DFT results

Task: estimate the r2SCAN+rVV10 with HSE06 band edges result for a vacant C site in monoclinic C15H10CdO6 (P2/c, #13) (Wyckoff position 4g (0.24, 0.37, 0.13)).
Answer: (+/0) charge transition level above the VBM 0.03 eV and (+/0) charge transition level below the CBM 3.28 eV

Q: What does DFT (r2SCAN) give for rhombohedral Ti2CN (10-14) (R-3m, #166) (outermost layer Ti2CN, subsurface Ti2CN)?
A: The half the trace of the surface stress tensor (tensile positive) is 3.7 N/m.

Task: estimate the DFT (r2SCAN) result for vacancy-assisted diffusion of substitutional W on Sn sites in rutile tin(IV) oxide (q = -2).
Answer: migration energy along [0 0 1] 3.88 eV, maximum saddle-point energy of jumps in which the solute moves 3.60 eV and three-dimensional diffusion barrier (upper limit) 5.66 eV

Q: What does DFT (r2SCAN) give for F on O's site next to Lu on Hf's site in monoclinic HfO2 (P21/c)?
A: The E_rel (lowest found at r = 3.57 Å, q = 0, zero at the nearest pair) is 0.29 eV, the E_rel (lowest found at r = 3.73 Å, q = 0, zero at the nearest pair) is 0.32 eV, the E_rel (lowest found at r = 3.92 Å, q = 0, zero at the nearest pair) is 0.29 eV, the E_rel (lowest found at r = 4.28 Å, q = 0, zero at the nearest pair) is 0.32 eV, the E_rel (lowest found at r = 4.52 Å, q = 0, zero at the nearest pair) is 0.30 eV and the E_rel (lowest found at r = 4.77 Å, q = 0, zero at the nearest pair) is 0.29 eV.

Task: estimate the hybrid DFT (HSE06) result for an I-on-Te substitution in rock-salt lead monotelluride (Fm-3m, #225) (remark: further charges may be stable).
Answer: (+/0) charge transition level above the VBM 1.15 eV and (+/0) charge transition level below the CBM 0.00 eV

Task: estimate the r2SCAN+rVV10 result for monoclinic Cr3Te4.
Answer: minimum Cr–Te interatomic distance 2.71 Å

Q: What does r2SCAN+rVV10 give for monoclinic C8H12N2NiO4S2 (P2_1, #4)?
A: The energy cost of exfoliation per unit area (ΔE_exf) is 13.6 meV Å⁻², the exfoliation energy per atom is 14 meV per atom, the E_exf (unrelaxed layer) is 17.4 meV Å⁻² and the single-layer ionisation potential is 5.17 eV.

Task: estimate the r2SCAN+U result for triclinic SrVF6 (10-1) (P-1, #2) (outermost layer F, subsurface F and F).
Answer: shift of the outer F atoms toward the vacuum, relative to the slab midplane -0.08 Å

Task: estimate the hybrid DFT (HSE06) result for a statistically disordered mixed crystal of InTaxNb1−xO4 (x = 0.5) (P2/c, #13).
Answer: band gap from the valence band maximum to the conduction band edge near k = (0.23, 0, −0.4) 5.06 eV, bandgap to the lowest conduction state at the zone-edge wave vector (0, 0.5, 0) 5.07 eV, band gap from the valence band maximum to the conduction band edge near k = (0.04, 0.5, −0.13) 5.10 eV and band gap from the valence band maximum to the conduction band edge near k = (0.27, 0.5, −0.36) 5.21 eV

Task: estimate the DFT (r2SCAN) result for orthorhombic Eu2Rh5B4 (001) (Fmmm, #69) (outermost layer a half-occupied layer of Rh, subsurface Eu).
Answer: m_loc of the uppermost Eu sites 6.73 Bohr magnetons

Task: estimate the hybrid DFT (HSE06) result for a magnesium divacancy in magnesium monoxide (remark: v_Mg–v_Mg(0) can rearrange into a lower defect; the host may rearrange around v_Mg–v_Mg(0)).
Answer: metastable (0/−) charge transition level above the VBM 1.21 eV and metastable (0/−) charge transition level below the CBM 5.33 eV

Task: estimate the RPA+ on HSE06's orbitals result for Li diffusing interstitially in ordered ferroelectric hafnium zirconate (q = +1) (remark: this method missed its lab check).
Answer: migration energy along the [1 0 0] direction 1.19 eV

Q: What does r2SCAN+rVV10 give for the (210) surface of BaGaAlTe4 (P4/nbm) (ending in BaTe (out of BaGaAlTe2) over Te, GaAlTe (out of BaGaAlTe2) and Te, from the bulk band edges)?
A: The ionisation energy is 4.49 eV.

Task: estimate the hybrid DFT (HSE06) result for the (001) surface of Ca(N3)2 (Fddd) (ending in half a plane of N over Ca, from the bulk band edges).
Answer: EA 3.41 eV

Q: What does DD-RSH-CAM give for a vacant Ag site in tetragonal Ag2GaAlS4 (I-4, #82) (direct coordinates 0 0.5 0.25, Wyckoff symbol 2c) (remark: further charges may be stable)?
A: The (+/−) charge transition level above the VBM is 0.44 eV and the (+/−) charge transition level below the CBM is 2.89 eV.

Q: What does DFT (r2SCAN) give for a dilute B-on-S substitution in orthorhombic Sc4GeS2 (Cmcm, #63) (remark: with a chemical potential of -4.25 eV for the replaced atom)?
A: The solution energy relative to the elemental solute is -1.09 eV.

Q: What does DFT (r2SCAN) give for a statistically disordered mixed crystal of LuxGd1−xTaO4 (x = 0.375) (P2/c, #13)?
A: The mean magnitude of ms(Gd) inside atomic spheres is 6.87 Bohr magnetons.

Task: estimate the r2SCAN+rVV10 result for the (010) surface of Ag2CdGeTe3Se (Cm) (ending in CdGeTeSe over AgTe, from the bulk band edges).
Answer: EA 5.00 eV

Q: What does r2SCAN+rVV10 give for triclinic C6H12Ga4O18P6 (011) (P-1, #2) (outermost layer a half-occupied layer of O, subsurface O, P, H, GaHO, a half-occupied layer of O and C, from the bulk band edges)?
A: The EA is 5.03 eV.

Task: estimate the PBE0 result for the complex formed by a P-on-Si substitution and a P-on-Si substitution in α-quartz silicon(IV) oxide (P3_221, #154).
Answer: binding energy for P_Si^{+} + P_Si^{+} -> (P_Si–P_Si)^{2+} (energy released on pairing) -1.32 eV

Q: What does DFT (r2SCAN) give for monoclinic bismuth indate (111) (C2/c, #15) (outermost layer a half-occupied layer of O, subsurface Bi, from the bulk band edges)?
A: The EA is 2.73 eV.

Q: What does DFT (r2SCAN) give for a statistically disordered mixed crystal of Pt2.25Sc0.75In (Pm-3m, #221) (remark: The cell didn't keep the structure that is given, since its atoms moved up to 1.0 Å from their sites and it was strained by 8%, so its values are those of a distorted form)?
A: The mean length of the platinum–platinum bonds in this structure is 3.03 Å, the mean bond length dav(Pt–Sc) is 2.84 Å, the mean bond length dav(Pt–In) is 2.94 Å, the mean length of the scandium–scandium bonds in this structure is 3.30 Å and the mean bond length dav(Sc–In) is 3.08 Å.

Q: What does r2SCAN+rVV10 with HSE06 band edges give for a vacant Sb site in orthorhombic Sb4Se3S3 (Pmc2_1, #26) (site multiplicity 2, Wyckoff letter b, coordinates 0.5, 0.42, 0.94) (remark: further charges may be stable)?
A: The (+/3−) charge transition level above the VBM is 0.62 eV and the (+/3−) charge transition level below the CBM is 0.87 eV.

Task: estimate the hybrid DFT (HSE06) result for tetragonal Cu2GaBSe4 (101) (I-4, #82) (outermost layer Cu, subsurface Se and Cu, from the bulk band edges).
Answer: ionisation energy 5.37 eV

Q: What does DFT (r2SCAN) give for the (101) surface of MgRuSn4 (I4/mcm) (ending in Sn over Ru)?
A: The WF is 4.29 eV.

Q: What does RPA+ on r2SCAN's orbitals give for vanadium diffusing interstitially in zinc telluride (q = 0, unpaired electrons: 3) (remark: The search reached its limit of time before it had tried every likely hop, so a lower path is likelier than usual; In r2SCAN, at the highest saddle, a mostly filled level lies 0.31 eV above the host's conduction edge, so with that method's gap the defect may not hold this charge there; If the spin changes on the way, to 5 unpaired electrons, the barrier in r2SCAN could be as low as 0.73 eV; If the spin changes on the way, to 5 unpaired electrons, the barrier in HSE06 could be as low as 0.82 eV; r2SCAN's gap at that k-point is only 0.41 eV in one structure, and the RPA is unsure at small gaps; this method missed its lab check)?
A: The 3D migration barrier is 0.90 eV.

Task: estimate the DFT (r2SCAN) result for the complex formed by an Al-on-Zr substitution and an Al-on-Zr substitution in monoclinic zirconium oxide (P2_1/c, #14) (remark: the host may rearrange around Al_Zr–Al_Zr(+1); a lower state of Al_Zr–Al_Zr(+1) may be missing).
Answer: (+/0) charge transition level above the VBM 0.31 eV

Task: estimate the DD-RSH-CAM result for an Al-on-Zn substitution in tetragonal Cs3ZnH5 (I4/mcm, #140) (remark: further charges may be stable).
Answer: (+/0) charge transition level above the VBM 4.25 eV, (+/0) charge transition level below the CBM 0.85 eV, (0/−) charge transition level above the VBM 4.33 eV and (0/−) charge transition level below the CBM 0.77 eV

Task: estimate the r2SCAN+rVV10 result for rhombohedral Ag2PtF6 (01-12) (R-3, #148) (outermost layer F, subsurface Ag, from the bulk band edges).
Answer: EA 5.35 eV

Q: What does r2SCAN+U give for triclinic RbMnO2 (110) (P-1, #2) (outermost layer Rb, subsurface Rb and Rb, from the bulk band edges)?
A: The ionisation energy is 2.43 eV.

Q: What does DFT (r2SCAN) give for the (100) surface of L12 MnZn3 (Pm-3m) (ending in MnZn over 2 Zn)?
A: The WF is 4.43 eV.

Q: What does DFT (r2SCAN) give for rhombohedral CaMg2Ni9 (01-12) (R-3m, #166) (outermost layer 3 Ni, subsurface Mg)?
A: The specific surface energy is 1.88 J m-2.